DFT results

ytterbium disilicide (I4_1/amd) by r²SCAN -> resistivity times mean free path along worst axis 26.4 ×10⁻¹⁶ Ω m²
As1 Rh1 V1 (Pnma) by r²SCAN -> largest spin moment within a sphere 1.98 μB, best other order less best altermagnet -74 meV per magnetic atom
Ca1 Mg2 Sr6 (C2/m) by r²SCAN -> quadrupole coupling size (Mg) 1.57 MHz, highest NQR line (Mg) 0.464 MHz
Dy1 O6 Rb3 Tb2 (C2/m) by r2SCAN shifted to the HSE06 gap (remark: 4f levels left out) -> onset of direct absorption at 1 per μm 5.20 eV, theoretical onset above band gap 0.15 eV, onset of direct absorption at 10 per μm 5.51 eV, direct absorption at 589 nm 0.00 per μm, efficiency of an ideal solar cell 0.5 μm thick by direct absorption 0.0 %
Br6 K2 Pa1 (P2_1/c) by r2SCAN+rVV10 -> band centre from the valence band top (filled shells, Br 4p) -3.41 eV
Ba1 Ca2 F10 Sr2 (I4/mmm) by r²SCAN -> nearest neighbours (Ca–F) 2.41 Å, nearest neighbours (Sr–F) 2.49 Å, nearest neighbours (Ba–F) 2.62 Å
Cu10 Fe4 S20 Sn5 Zn1 (I-42m) by r²SCAN -> distance to the next valence band of its spin 0.00 eV
Ag3 Al1 Pd4 (I4/mmm) by r²SCAN -> nearest neighbours (Pd–Ag) 2.67 Å, nearest neighbours (Pd–Al) 2.67 Å
B2 Fe1 Ni3 (Fmm2) by r²SCAN -> electrons per atom (filled shells, Fe 3d) 6.7, band centre from the Fermi level (filled shells, Fe 3d) -3.17 eV, electrons per atom (filled shells, Ni 3d) 8.8, band centre from the Fermi level (filled shells, Ni 3d) -2.47 eV, electrons per atom (filled shells, B 2p) 2.8, band centre from the Fermi level (filled shells, B 2p) -5.34 eV
Ir6 O18 Sr5 (Im-3) by r²SCAN -> states at the Fermi level per eV per atom of its element (Sr 4d) 0.053, states at the Fermi level per eV per atom of its element (Ir 5d) 1.26, states at the Fermi level per eV per atom of its element (O 2p) 0.29
Na6(PO4)2·H2O (C2/c) by r2SCAN + spin-orbit coupling -> r2SCAN gap with the coupling 5.38 eV
Hf2 In1 Te4 (P2/m) by r2SCAN+rVV10 -> electrons per atom (filled shells, Te 5p) 4.4, band centre from the Fermi level (filled shells, Te 5p) -3.61 eV
Mg3 Ni1 Pt2 (Cmmm) by r²SCAN -> electrons per atom (filled shells, Ni 3d) 9.1, band centre from the Fermi level (filled shells, Ni 3d) -1.40 eV, electrons per atom (filled shells, Pt 5d) 9.4, band centre from the Fermi level (filled shells, Pt 5d) -3.37 eV
rutile niobium dioxide by r²SCAN -> electrons per atom (filled shells, Nb 4d) 2.8, band centre from the Fermi level (filled shells, Nb 4d) -5.14 eV, electrons per atom (filled shells, O 2p) 4.9, band centre from the Fermi level (filled shells, O 2p) -5.70 eV
Mg1 O2 V1 (Fd-3m) by r2SCAN+U -> gap slope with pressure 33.0 meV/GPa, theoretical gap slope with log volume -5.80 eV, theoretical least direct gap slope with log volume -5.80 eV, log moment slope with log volume 0.25, hydrostatic bulk modulus 176 GPa
La1 O6 Rh1 Sr3 (R-3c) by r²SCAN -> hole mass (in the ab plane) 4.4 m_e, hole mass (along c) 2.6 m_e
Ag3 La4 Ni1 (P4/mmm) by r²SCAN -> width of hyperbolic range 0.00 eV, mean interband ε2 from 800 to 2500 nm 23
Ga3 Mg5 (Cmmm) by r²SCAN -> colour CIELAB (L*) 91, colour CIELAB (a*) -1, colour CIELAB (b*) -1, colour CIELAB (C*) 1
Ba1 Cu1 P2 (P2/m) by r²SCAN -> resistivity times mean free path along worst axis 126 ×10⁻¹⁶ Ω m²
KNdP4O12 (P21) by r²SCAN -> nearest neighbours (P–O) 1.49 Å, nearest neighbours (Nd–O) 2.38 Å, nearest neighbours (K–O) 2.79 Å
La1 Pd6 Sc1 (P4/mmm) by r²SCAN -> field gradient Vzz (La) -1.84 ×10²¹ V/m², field gradient's asymmetry (La) 0.00, quadrupole coupling size (La) 9.16 MHz, highest NQR line (La) 1.96 MHz, field gradient Vzz (Sc) -0.14 ×10²¹ V/m², field gradient's asymmetry (Sc) 0.00
Pd3 Rh1 Si4 (Pm) by r²SCAN -> mean Bader basin volume (Rh) 17.0 Å³, mean Bader basin volume (Pd) 16.8 Å³, mean Bader basin volume (Si) 12.1 Å³
Ba3Ni4Ga4 (I-43m) by r²SCAN -> absorption of a small sphere in water (400 to 700 nm) 21 μm²/μm³, absorption of a small sphere in water (700 to 1350 nm) 6.3 μm²/μm³
Ag1 Lu1 Ra1 S3 (C2/m) by r²SCAN -> distance to the next valence band 0.47 eV
S5 V3 (P-1) by r²SCAN -> states at the Fermi level 0.35 per eV per atom
Pt3 Rh3 V2 (Pm) by r2SCAN + spin-orbit coupling -> magnetic anisotropy constant 0.49 MJ/m³, magnetic anisotropy energy 0.086 meV per magnetic atom
Al2 Ca1 Zn1 (Cmcm) by r²SCAN -> mean Bader charge (Ca) 1.33 e, mean Bader charge (Zn) -1.52 e, mean Bader charge (Al) 0.09 e
Ge2 La1 Pt3 (C2/m) by r²SCAN -> states at the Fermi level per eV per atom of its element (La 5d) 0.57, states at the Fermi level per eV per atom of its element (La 4f) 0.088, states at the Fermi level per eV per atom of its element (Pt 5d) 0.41, states at the Fermi level per eV per atom of its element (Ge 4s) 0.036, states at the Fermi level per eV per atom of its element (Ge 4p) 0.42
Mn3Rh (Immm) by r²SCAN -> reflectance (450 nm) 53 %, reflectance (550 nm) 58 %, reflectance (633 nm) 58 %, reflectance (650 nm) 58 %
Cd1 Hg1 Te2 (Cm) by HSE06 -> theoretical least direct gap 0.72 eV, theoretical band gap with spin-orbit coupling 0.42 eV, theoretical least direct gap with spin-orbit coupling 0.42 eV
Cu3 La1 S3 (R-3) by r²SCAN -> band centre from the valence band top (filled shells, S 3p) -4.01 eV
Hf3Ti4Bi2 (C2/m) by r²SCAN -> field gradient Vzz (Bi) -16.1 ×10²¹ V/m², field gradient's asymmetry (Bi) 0.72, quadrupole coupling size (Bi) 164 MHz, highest NQR line (Bi) 26.2 MHz